First-principles data

| Formula | Symmetry | Case | Functional | Remark | Result |
|---|---|---|---|---|---|
| inverse spinel zinc orthostannate | #91 | point defect Y(Zn), 4c Wyckoff site, 4 O neighbors at an average of 1.99 Å, chemical potentials referenced to the elemental phases (Δμi = 0) | rev-vdW-DF2 with HSE06 band edges | not checked against measurements | formation energy with Fermi level in mid gap -5.26 eV; most stable charge with Fermi level in mid gap 1 e |
| the gas-phase dissociation SeCl(NMe2)⁻ (in loosely held pieces) → Se(NMe2) + Cl⁻ | - | - | ωB97M-V//ωB97X-D3(BJ) | not checked against measurements | dissociation energy at 0 K 0.61 eV |
| amorphous HfO2 with 6.7 OH per nm² | - | Hf atom (bonded to 4 N, and to O of the surface) of intact adsorbed Hf(NMe2)4, coverage 0.84 per nm² | HSE06 ΔSCF on r2SCAN+rVV10 geometries | its lab check passed, but had no case like this; one small patch, and a learned potential made the glass; at best metastable, as a reacted form is lower; a bond of the surface opens; less sure for a transition metal in a compound | core-level Hf 4f7/2 binding-energy shift (relative to the substrate's own line) -0.38 eV |
| single gas-phase pair of neutral Cu and Xe atoms | - | ΔE = E_pair − ΣE_atom, lowest electronic state identified | scalar-relativistic LDA | not checked against measurements | interaction energy (0.7 Å apart) 727.5 eV; interaction energy (0.8 Å apart) 438.7 eV; interaction energy (0.9 Å apart) 264.6 eV; interaction energy (1 Å apart) 161.6 eV; interaction energy (1.1 Å apart) 100.7 eV; interaction energy (1.2 Å apart) 63.97 eV |
| the gas-phase dissociative electron attachment e⁻ + SiFI → SiI + F⁻ | - | - | r2SCAN-D4//ωB97X-D3(BJ) | not checked against measurements | thermochemical threshold energy at 0 K 2.76 eV |
| Al at the Σ3 (112)[1-10] symmetric tilt grain boundary in fcc Cu | - | substituting for Cu 2.0 Å from the boundary plane, one solute atom per 0.63 nm² | r²SCAN | this method missed its lab check | segregation energy from a substitutional site in bulk Cu (negative if bound) 0.04 eV |
| polar orthorhombic Hf0.5Zr0.5O2 (space group 29) with cation-site Al at 6.25% and compensating O vacancies on 1.56% of the O sublattice | - | (001) layer under equibiaxial strain of +2%, one Hf15Zr15Al2O63 special quasi-random cell, domain-wall-free polarization reversal through the tetragonal phase | LDA | not checked against measurements; the tetragonal structure is distorted | switching barrier 39.3 meV per formula unit; energy of the reversed state relative to the start, with the dopants left in place 32.0 meV per formula unit; spontaneous polarization (half the charge switched along c) 40.7 μC/cm² |
| Si(111), with one H on each top Si atom | - | etch step (*Si)GeH3 + HF(g) → *SiH + GeH3F(g) (HF breaking the last Ge-Si back bond), 1.15 nm² cell | HSE06-D3(BJ)//r2SCAN+rVV10 | not checked against measurements | adsorption energy before reaction (negative if bound) -0.15 eV; reaction energy (from the separated reactants to the separated products) 0.21 eV; reaction energy (from the separated reactants to the adsorbed products, before desorption) 0.02 eV; desorption energy of the gaseous product 0.19 eV |
| gas-phase formation of Sc(CH3)Cl2 and Al(CH3)2Cl from ScCl3 and Al(CH3)3 via ligand exchange | - | - | collision-limit rate theory on ωB97M-V//ωB97X-D3(BJ) | not checked against measurements; no saddle was found, and the real rate may be far lower; the pair may be trapped as a complex | log10 of an upper bound on the rate constant in cm³ molecule⁻¹ s⁻¹ (100 °C, high-pressure limit) -13.9; log10 of an upper bound on the rate constant in cm³ molecule⁻¹ s⁻¹ (200 °C, high-pressure limit) -12.6; log10 of an upper bound on the rate constant in cm³ molecule⁻¹ s⁻¹ (300 °C, high-pressure limit) -11.8; log10 of an upper bound on the rate constant in cm³ molecule⁻¹ s⁻¹ (400 °C, high-pressure limit) -11.2 |
| gas-phase reaction Sn(NCO)4 → Sn(NCO)3 + NCO | - | - | a collision-limit estimate on PBE0-D3(BJ) | not checked against measurements | log10 of an upper bound on the high-pressure rate constant in s⁻¹ (200 °C) -19.4; log10 of an upper bound on the high-pressure rate constant in s⁻¹ (300 °C) -12.9; log10 of an upper bound on the high-pressure rate constant in s⁻¹ (400 °C) -8.3 |
| a-Si3N4 slab terminated by NH2 (4.3 nm⁻²) and NH (4.3 nm⁻²) | - | reaction N-H* + Hf(OtBu)4 → N-Hf(OtBu)3* + tBuOH (Hf(OtBu)4 = tetrakis(tert-butoxo)hafnium), in-plane cell area 2.33 nm², pressure of the gas 10 Pa | transition-state theory on ωB97M-V//r2SCAN+rVV10 | r2SCAN+rVV10 missed its lab check on sticking probabilities; its edge-sharing tetrahedra may be unusually reactive; one patch of a glass that a learned potential made; the slab has a lower form | log10 of the net rate per site in s⁻¹, ignoring competing reactions (150 °C) 4.1; log10 of the net rate per site in s⁻¹, ignoring competing reactions (250 °C) 3.5; log10 of the net rate per site in s⁻¹, ignoring competing reactions (350 °C) 1.9; log10 of the net rate per site in s⁻¹, ignoring competing reactions (450 °C) 0.7 |
| oxygen interstitial (O_i) in a-InGaZnO4 quenched at a rate of 3 K/ps | - | at a site where it rests at charge 0 as a peroxide ion, with O bonded to Zn at 1.97 Å, Ga at 2.11 Å, In at 2.29 Å, and O bonded to Zn at 2.08 Å, Zn at 2.14 Å | r²SCAN | a learned potential made the glass; not checked against measurements, and a related check on crystals missed; a single hole may be bound too weakly; one site in one model; includes a lasting rearrangement of the glass | effective correlation energy U 0.00 eV |